Calculated properties

- amorphous In-Ga-Zn-O (In:Ga:Zn = 2:3:1), O atom (bonded to 3 In and 1 Zn at 1.95 to 2.21 Å), quenched sample no. 4, free of defects: r2SCAN with semicore states (remark: such values missed their lab check; a learned potential made the glass) ¹⁷O C_Q -1.28 MHz
- CdTe (space group F-43m) doped with 9.0×10²⁰ cm⁻³ Li occupying 6.25% of the Cd sublattice, ordered doping with neutral centers, lattice parameters constrained to undoped r2SCAN+rVV10 values, excluding spin-orbit coupling: TASK on r2SCAN geometries (remark: not checked against measurements) Fermi level position below the valence band maximum of the undoped host at the same hole concentration with a jellium background 0.198 eV
- the second transition state in the aqueous cleavage of the Si-O bond of Si(CH3)(OH)2-OSiH3 (a cluster model of a low-k organosilicate) by water, 2 further explicit waters, in pure water, associative path; at this point: H transfer: B3LYP-D4/C-PCM r(Si–O_leaving) 1.798 angstrom, absolute value of the imaginary frequency 200 cm⁻¹
- Si2Cl6 adsorbed on Si-terminated TaSi2(10-12) precovered with 15.7 F per nm², 1.53 nm² cell: rev-vdW-DF2 (remark: the surface itself rearranges; the layer rearranges into a lower form than its reference; the layer has a lower arrangement that the search missed; the search may have missed a lower arrangement of the layer; may include a further rebuilding of the surface) net Bader charge of the adsorbate 0.04 e, Δφ on adsorption -0.07 eV, highest harmonic wavenumber of the adsorbate 595 cm⁻¹
- intermediate of the gas-phase ligand exchange TaCp(CO)4 + AlH3 → TaH(CO)4 + AlH2Cp, singlet state, old and new bonds both present: r2SCAN-D4//ωB97X-D3(BJ) (remark: not checked against measurements) ΔH_298 with respect to the isolated reactants 20.3 kJ/mol
- an intermediate of the gas-phase ligand exchange RhCl3 + Al(N(CH3)2)3 → Rh(N(CH3)2)Cl2 + Al(N(CH3)2)2Cl, singlet, with both the old and the new bonds: ωB97X-D3(BJ) internuclear distance R(Rh–N) of the additional bond between the two reactant fragments 2.15 angstrom, Mayer bond index of the additional Rh–N bond joining the two reactants 0.50, net Hirshfeld charge on the first reactant moiety -0.29 e
- bare NiSi(010), in the setting Pnma, whose b is the shortest axis, surface Ni atom (bonded to 4 Si, and to N of the adsorbate; 0.7 Å above the adsorbate-free surface's top heavy atom) beside intact adsorbed Ta(NtBu)(NEt2)3, coverage 0.44 per nm²: PBEsol ΔSCF on r2SCAN+rVV10 geometries (remark: its lab check passed, but had no case like this; the thin slab distorts; the surface is metastable, as it has a lower form; its calibration, in a metal, may not carry over) Ni 2p3/2 binding energy (referenced to the Fermi level, calibrated to one measured line) 853.00 eV
- CH3OH* dissociation to CH2OH* and H* on the PhEt-covered Mo(321) surface (1.2 PhEt/nm²), 1.67 nm² cell, PhEt: ethylbenzene: harmonic transition-state theory on optB88-vdW//rev-vdW-DF2 (remark: the same calculation in rev-vdW-DF2 missed its lab check on clean surfaces' barriers) log10 of the forward rate constant in s⁻¹ at 200 °C 6.1, log10 of the forward rate constant in s⁻¹ at 300 °C 7.2, log10 of the forward rate constant in s⁻¹ at 400 °C 7.9, log10 of the reverse rate constant in s⁻¹ at 300 °C, per site at unit coverages 0.8
- gaseous Mn(OH), name: hydroxomanganese: binary-encounter-Bethe (BEB) theory on G0W0 levels//ωB97X-D3(BJ) (remark: not checked against measurements) electron-impact total ionization cross section (TICS) at 8 eV 0.0752 Å², electron-impact total ionization cross section (TICS) at 10 eV 0.406 Å², electron-impact total ionization cross section (TICS) at 12 eV 0.874 Å², electron-impact total ionization cross section (TICS) at 15 eV 1.72 Å², electron-impact total ionization cross section (TICS) at 20 eV 3.00 Å², electron-impact total ionization cross section (TICS) at 30 eV 4.60 Å²
- initially bare α-Al2O3(1-102), after adsorbing 6.6 HF per nm², 1.22 nm² cell: HSE06//r2SCAN+rVV10 Ev of the slab's upper half relative to E_vac -9.52 eV, E_CBM − E_vac for the slab's top half -2.55 eV
- reaction Al(dmap)(CH3)2* → Al(dmap)(CH3)* + CH3* on Al/Cu-terminated θ-CuAl2(101), dmap: 1-dimethylamino-2-propoxide: r2SCAN+rVV10//rev-vdW-DF2 (remark: this method puts whole depositions too far uphill) ΔE of reaction with adsorbates at infinite separation -0.61 eV
- SiF4 adsorbed on bare wurtzite ZnO(10-10), coverage 0.75 per nm², intact: HSE06-D3//r2SCAN+rVV10 (remark: not checked against measurements) electronic adsorption energy ΔE_ads, exothermic negative -1.91 eV